c-In2O3, Na_In center, In position of site symmetry C2, charge state 0, defect density 1E20/cm³ / HSE06 (partly with r2SCAN force constants) + T-matrix and Boltzmann transport (remark: the same calculation in r2SCAN missed its lab check) / mean inverse phonon lifetime at 0.5 THz from the defect mass difference alone 0.0091 ns⁻¹ / mean inverse phonon lifetime at 1 THz from the defect mass difference alone 0.14 ns⁻¹ / mean inverse phonon lifetime at 1.5 THz from the defect mass difference alone 0.64 ns⁻¹ / mean inverse phonon lifetime at 2 THz from the defect mass difference alone 1.9 ns⁻¹ / mean inverse phonon lifetime at 3 THz from the defect mass difference alone 9.3 ns⁻¹ / mean inverse phonon lifetime at 4 THz from the defect mass difference alone 32 ns⁻¹
β-Si3N4, S_N center, site: N 2c (3-fold axis), charge state: +1, 1E20 defects/cc, w/o free-carrier scattering / r2SCAN + T-matrix and Boltzmann transport (remark: this method missed its lab check on dopants that give free carriers; this method makes the pure crystal's conductivity far too high) / mean inverse phonon lifetime at 2 THz from the defect mass difference alone 0.055 ns⁻¹ / mean inverse phonon lifetime at 3 THz from the defect mass difference alone 0.40 ns⁻¹ / mean inverse phonon lifetime at 4 THz from the defect mass difference alone 0.91 ns⁻¹ / mean inverse phonon lifetime at 6 THz from the defect mass difference alone 11 ns⁻¹ / mean inverse phonon lifetime at 8 THz from the defect mass difference alone 44 ns⁻¹ / mean inverse phonon lifetime at 12 THz from the defect mass difference alone 25 ns⁻¹
3C-SiC [F-43m], Cr on C's site, charge +1, 3 unpaired electrons, Cr relaxed off the site, like an interstitial beside a vacancy, no free-carrier scattering, 1e20 defects/cm³ / HSE06 (partly with r2SCAN force constants) + T-matrix and Boltzmann transport (remark: the same calculation in r2SCAN missed its lab check on dopants that give free carriers; leaves out scattering by the defect's spin or reorientation) / mean inverse phonon lifetime at 2 THz from the defect mass difference alone 0.15 ns⁻¹ / mean inverse phonon lifetime at 3 THz from the defect mass difference alone 0.88 ns⁻¹ / mean inverse phonon lifetime at 4 THz from the defect mass difference alone 3.6 ns⁻¹ / mean inverse phonon lifetime at 6 THz from the defect mass difference alone 44 ns⁻¹ / mean inverse phonon lifetime at 8 THz from the defect mass difference alone 110 ns⁻¹ / mean inverse phonon lifetime at 12 THz from the defect mass difference alone 41 ns⁻¹
zinc-blende InP [F-43m], Ga on In's site, neutral, 1e20 defects/cm³ / r2SCAN + T-matrix and Boltzmann transport (remark: this method missed its lab check) / mean inverse phonon lifetime at 0.5 THz from the defect mass difference alone 0.0078 ns⁻¹ / mean inverse phonon lifetime at 1 THz from the defect mass difference alone 0.16 ns⁻¹ / mean inverse phonon lifetime at 1.5 THz from the defect mass difference alone 1.4 ns⁻¹ / mean inverse phonon lifetime at 2 THz from the defect mass difference alone 9.6 ns⁻¹ / mean inverse phonon lifetime at 3 THz from the defect mass difference alone 44 ns⁻¹
wurtzite ZnO [P63mc], S_O center, defect conc. 1E20/cm³, charge 0 / HSE06 (partly with r2SCAN force constants) + T-matrix and Boltzmann transport (remark: the same calculation in r2SCAN missed its lab check; the longest shear waves are probably too slow) / mean inverse phonon lifetime at 0.5 THz from the defect mass difference alone 0.00064 ns⁻¹ / mean inverse phonon lifetime at 1 THz from the defect mass difference alone 0.0093 ns⁻¹
monoclinic Ga2O3, As_Ga center, Ga_oct site, charge state +2, n_def = 1 × 10²⁰ cm⁻³, scattering by free carriers not included / HSE06 (partly with r2SCAN force constants) + T-matrix and Boltzmann transport (remark: the same calculation in r2SCAN missed its lab check on dopants that give free carriers) / mean inverse phonon lifetime at 1.5 THz from the defect mass difference alone 0.0025 ns⁻¹ / mean inverse phonon lifetime at 2 THz from the defect mass difference alone 0.0096 ns⁻¹ / mean inverse phonon lifetime at 3 THz from the defect mass difference alone 0.059 ns⁻¹ / mean inverse phonon lifetime at 4 THz from the defect mass difference alone 0.54 ns⁻¹ / mean inverse phonon lifetime at 6 THz from the defect mass difference alone 0.50 ns⁻¹
zinc-blende BP [F-43m], O on P's site, neutral, 1 unpaired electron, 1e20 defects/cm³ / r2SCAN + T-matrix and Boltzmann transport (remark: this method missed its lab check; leaves out scattering by the defect's spin or reorientation) / mean inverse phonon lifetime at 1.5 THz from the defect mass difference alone 0.0079 ns⁻¹ / mean inverse phonon lifetime at 2 THz from the defect mass difference alone 0.025 ns⁻¹ / mean inverse phonon lifetime at 3 THz from the defect mass difference alone 0.13 ns⁻¹ / mean inverse phonon lifetime at 4 THz from the defect mass difference alone 0.42 ns⁻¹ / mean inverse phonon lifetime at 6 THz from the defect mass difference alone 2.5 ns⁻¹ / mean inverse phonon lifetime at 8 THz from the defect mass difference alone 12 ns⁻¹
wurtzite AlN, C_Al center, charge state -1, off-center C, free-carrier scattering neglected, defect concentration 1×10²⁰ cm⁻³ / HSE06 (partly with r2SCAN force constants) + T-matrix and Boltzmann transport (remark: the same calculation in r2SCAN missed its lab check on dopants that give free carriers) / mean inverse phonon lifetime at 2 THz from the defect mass difference alone 0.034 ns⁻¹ / mean inverse phonon lifetime at 3 THz from the defect mass difference alone 0.17 ns⁻¹ / mean inverse phonon lifetime at 4 THz from the defect mass difference alone 0.52 ns⁻¹ / mean inverse phonon lifetime at 6 THz from the defect mass difference alone 2.7 ns⁻¹ / mean inverse phonon lifetime at 8 THz from the defect mass difference alone 16 ns⁻¹ / mean inverse phonon lifetime at 12 THz from the defect mass difference alone 57 ns⁻¹
ZnInGaO4 [R3m], Er on In's site, ordered model, neutral, 1e20 defects/cm³ / r2SCAN + T-matrix and Boltzmann transport (remark: this method missed its lab check; the real, disordered material conducts heat much less well) / mean inverse phonon lifetime at 0.5 THz from the defect mass difference alone 0.0033 ns⁻¹ / mean inverse phonon lifetime at 1 THz from the defect mass difference alone 0.055 ns⁻¹ / mean inverse phonon lifetime at 1.5 THz from the defect mass difference alone 0.37 ns⁻¹ / mean inverse phonon lifetime at 2 THz from the defect mass difference alone 2.2 ns⁻¹ / mean inverse phonon lifetime at 3 THz from the defect mass difference alone 11 ns⁻¹ / mean inverse phonon lifetime at 4 THz from the defect mass difference alone 20 ns⁻¹
zinc blende Ge0.5Si0.5, In_Si center, ordered approximant, net defect charge -1 e, 1×10²⁶ defects/m³, e-ph scattering omitted / HSE06 (partly with r2SCAN force constants) + T-matrix and Boltzmann transport (remark: the same calculation in r2SCAN missed its lab check on dopants that give free carriers; the real, disordered material conducts heat much less well) / mean inverse phonon lifetime at 0.5 THz from the defect mass difference alone 0.014 ns⁻¹ / mean inverse phonon lifetime at 1 THz from the defect mass difference alone 0.27 ns⁻¹ / mean inverse phonon lifetime at 1.5 THz from the defect mass difference alone 2.0 ns⁻¹ / mean inverse phonon lifetime at 2 THz from the defect mass difference alone 15 ns⁻¹ / mean inverse phonon lifetime at 3 THz from the defect mass difference alone 51 ns⁻¹ / mean inverse phonon lifetime at 4 THz from the defect mass difference alone 24 ns⁻¹
diamond cubic Si [Fd-3m], Zr_Si center, neutral, Zr relaxed off-center, defect concentration 1 × 10²⁰ cm⁻³ / PBEsol (partly with r2SCAN force constants) + T-matrix and Boltzmann transport (remark: the same calculation in r2SCAN missed its lab check; from a small supercell, whose images affect the defect strongly) / mean inverse phonon lifetime at 1 THz from the defect mass difference alone 0.19 ns⁻¹ / mean inverse phonon lifetime at 1.5 THz from the defect mass difference alone 1.3 ns⁻¹ / mean inverse phonon lifetime at 2 THz from the defect mass difference alone 6.8 ns⁻¹ / mean inverse phonon lifetime at 3 THz from the defect mass difference alone 150 ns⁻¹ / mean inverse phonon lifetime at 4 THz from the defect mass difference alone 54 ns⁻¹ / mean inverse phonon lifetime at 6 THz from the defect mass difference alone 42 ns⁻¹
monoclinic HfO2 [P21/c], C_Hf center, neutral, off-site C, vacancy–interstitial-like, defect concentration 1×10²⁰ cm⁻³ / HSE06 (partly with r2SCAN force constants) + T-matrix and Boltzmann transport (remark: the same calculation in r2SCAN missed its lab check; the host's anharmonic force constants fit less well than usual) / mean inverse phonon lifetime at 1.5 THz from the defect mass difference alone 0.84 ns⁻¹ / mean inverse phonon lifetime at 2 THz from the defect mass difference alone 2.5 ns⁻¹ / mean inverse phonon lifetime at 3 THz from the defect mass difference alone 14 ns⁻¹ / mean inverse phonon lifetime at 4 THz from the defect mass difference alone 38 ns⁻¹ / mean inverse phonon lifetime at 6 THz from the defect mass difference alone 53 ns⁻¹ / mean inverse phonon lifetime at 8 THz from the defect mass difference alone 17 ns⁻¹